First-principles data

1. gas-phase dissociative ionization e⁻ + AsH2(SMe) → AsH(SMe) + H⁺ + 2 e⁻: PBE0-D3(BJ)//ωB97X-D3(BJ) (remark: not checked against measurements) 0 K thermochemical threshold energy 16.37 eV
2. gas-phase ion-pair formation e⁻ + GeCl2(NHMe2) → GeCl2⁻ + HNMe2⁺ + e⁻: B2GP-PLYP-D3(BJ)//ωB97X-D3(BJ) (remark: not checked against measurements) 0 K thermochemical threshold energy 7.96 eV
3. the gas-phase ion-pair formation e⁻ + Ir(CO)(N2) → Ir(N2)⁻ + CO⁺ + e⁻: r²SCAN-D4//ωB97X-D3(BJ) (remark: not checked against measurements; a ground state's spin is unsure) 0 K thermochemical threshold energy 15.60 eV
4. dissociative electron capture by gaseous ZrOF to give ZrF⁻ and atomic oxygen: PBE0-D3(BJ)//ωB97X-D3(BJ) (remark: not checked against measurements) 0 K thermochemical threshold energy 6.76 eV
5. gas-phase dissociative electron attachment e⁻ + Ga(NEtMe)3 → Ga(NEtMe)2⁻ + NEtMe: r²SCAN-D4//ωB97X-D3(BJ) (remark: not checked against measurements) 0 K thermochemical threshold energy 1.22 eV
6. the gas-phase dissociative ionization e⁻ + ZnMe2(SMe2) → ZnMe2⁺ + Me2S + 2 e⁻: ωB97M-V//ωB97X-D3(BJ) (remark: not checked against measurements) 0 K thermochemical threshold energy 9.25 eV
7. gas-phase dissociative ionization e⁻ + Mo(iPrCp)H2 → MoH2⁺ (rearranged) + iPrCp + 2 e⁻: PBE0-D3(BJ)//ωB97X-D3(BJ) (remark: not checked against measurements) 0 K thermochemical threshold energy 10.48 eV
8. the gas-phase dissociative ionization e⁻ + GaCl(NH2)2 → GaCl(NH2) + NH2⁺ + 2 e⁻: B2GP-PLYP-D3(BJ)//ωB97X-D3(BJ) (remark: not checked against measurements) 0 K thermochemical threshold energy 14.84 eV
9. gas-phase dissociative electron attachment e⁻ + WPhF5 → WF5⁻ + Ph: r²SCAN-D4//ωB97X-D3(BJ) (remark: not checked against measurements) 0 K thermochemical threshold energy 0.51 eV
10. gas-phase dissociative electron attachment e⁻ + RuMe(CO) → Ru(CO) + CH3⁻: ωB97M-V//ωB97X-D3(BJ) (remark: not checked against measurements) 0 K thermochemical threshold energy 2.23 eV
11. ion-pair production in the gas phase (e + BCl2(NH2) → BCl2⁺ + NH2⁻ + e): CCSD(T)//ωB97X-D3(BJ) (remark: not checked against measurements) 0 K thermochemical threshold energy 12.37 eV
12. the gas-phase dissociative electron attachment e⁻ + TaO(OH) → Ta(OH) + O⁻: PBE0-D3(BJ)//ωB97X-D3(BJ) (remark: not checked against measurements) 0 K thermochemical threshold energy 6.73 eV
13. the gas-phase dissociative ionization e⁻ + S2Cl2 → SCl⁺ + SCl + 2 e⁻, parent molecule: disulfur dichloride: ωB97M-V//ωB97X-D3(BJ) (remark: not checked against measurements) 0 K thermochemical threshold energy 12.21 eV
14. electron-induced dipolar dissociation of gaseous InFI2 into I⁻ and InFI⁺: r²SCAN-D4//ωB97X-D3(BJ) (remark: not checked against measurements) 0 K thermochemical threshold energy 7.64 eV
15. fragmentation of gaseous SnCl3(OSiH3) into SnCl3 and SiH3O⁻ upon electron capture: PBE0-D3(BJ)//ωB97X-D3(BJ) (remark: not checked against measurements) 0 K thermochemical threshold energy 0.54 eV
16. gas-phase dissociative electron attachment e⁻ + MoCl4(OiPr) → MoCl3(OiPr)⁻ + Cl: r²SCAN-D4//ωB97X-D3(BJ) (remark: not checked against measurements) 0 K thermochemical threshold energy 0.52 eV
17. the gas-phase dissociative ionization e⁻ + Ta(CF3)Cl4 → Ta(CF3)Cl3⁺ (rearranged) + Cl + 2 e⁻: B2GP-PLYP-D3(BJ)//ωB97X-D3(BJ) (remark: not checked against measurements) 0 K thermochemical threshold energy 10.43 eV
18. the gas-phase ion-pair formation e⁻ + SO2F2 → SO2F⁺ + F⁻ + e⁻: CCSD(T)//ωB97X-D3(BJ) (remark: not checked against measurements) 0 K thermochemical threshold energy 11.76 eV
19. gas-phase dissociative ionization e⁻ + Mo(cod)(CO)2 → Mo(CO)2 + cod⁺ + 2 e⁻, cod: 1,5-cyclooctadiene: B2GP-PLYP-D3(BJ)//ωB97X-D3(BJ) (remark: not checked against measurements; a ground state's spin is unsure) 0 K thermochemical threshold energy 11.82 eV
20. gas-phase dissociative ionization e⁻ + CoCp(CO) → CoCp⁺ + CO + 2 e⁻: PBE0-D3(BJ)//ωB97X-D3(BJ) (remark: not checked against measurements) 0 K thermochemical threshold energy 8.74 eV
21. the gas-phase dissociative ionization e⁻ + CoEt(CO)3 → Co(CO)3 + C2H5⁺ + 2 e⁻: B2GP-PLYP-D3(BJ)//ωB97X-D3(BJ) (remark: not checked against measurements; the double hybrid and the other functionals disagree; spin-contaminated) 0 K thermochemical threshold energy 11.58 eV
22. gas-phase dissociative electron attachment e⁻ + Ru(CO)2(PMe3) → Ru(CO)2⁻ + PMe3: B2GP-PLYP-D3(BJ)//ωB97X-D3(BJ) (remark: not checked against measurements) 0 K thermochemical threshold energy 0.78 eV
23. electron-induced dipolar dissociation of gaseous MoFCl into Cl⁻ and MoF⁺: PBE0-D3(BJ)//ωB97X-D3(BJ) (remark: not checked against measurements) 0 K thermochemical threshold energy 8.56 eV
24. the gas-phase dissociative electron attachment e⁻ + AlCl3(OH2) → AlCl2(OH2) + Cl⁻: PBE0-D3(BJ)//ωB97X-D3(BJ) (remark: not checked against measurements) 0 K thermochemical threshold energy 1.58 eV
25. gas-phase dissociative electron attachment e⁻ + ZrCpBr3 → ZrBr3⁻ + Cp: r²SCAN-D4//ωB97X-D3(BJ) (remark: not checked against measurements; a ground state's spin is unsure) 0 K thermochemical threshold energy 2.57 eV
26. the gas-phase dissociative electron attachment e⁻ + GaH(NMe2) → GaH + NMe2⁻: ωB97M-V//ωB97X-D3(BJ) (remark: not checked against measurements) 0 K thermochemical threshold energy 1.07 eV
27. the gas-phase dissociative electron attachment e⁻ + TiCl4(CO) → TiCl4⁻ + CO: B2GP-PLYP-D3(BJ)//ωB97X-D3(BJ) (remark: not checked against measurements) 0 K thermochemical threshold energy -2.62 eV
28. electron-impact fragmentation of InBr3(C2H4) gas into the anion InBr3⁻ and the cation C2H4⁺: ωB97M-V//ωB97X-D3(BJ) (remark: not checked against measurements) 0 K thermochemical threshold energy 8.33 eV
29. reaction AlH2(AsH3)(g) + e⁻ → AlH2(g) + AsH3⁺(g) + 2e⁻: ωB97M-V//ωB97X-D3(BJ) (remark: not checked against measurements) 0 K thermochemical threshold energy 10.09 eV
30. the gas-phase ion-pair formation e⁻ + SiFBrI2 → SiFI2⁺ + Br⁻ + e⁻: ωB97M-V//ωB97X-D3(BJ) (remark: not checked against measurements) 0 K thermochemical threshold energy 8.07 eV
31. electron-induced dipolar dissociation of gaseous AlF(OH)2 into F⁻ and Al(OH)2⁺: CCSD(T)//ωB97X-D3(BJ) (remark: not checked against measurements; a structure keeps a stray imaginary mode) 0 K thermochemical threshold energy 10.70 eV
32. gas-phase dissociative ionization e⁻ + ZnMe(CF3) → ZnMe + CF3⁺ + 2 e⁻: B2GP-PLYP-D3(BJ)//ωB97X-D3(BJ) (remark: not checked against measurements) 0 K thermochemical threshold energy 12.21 eV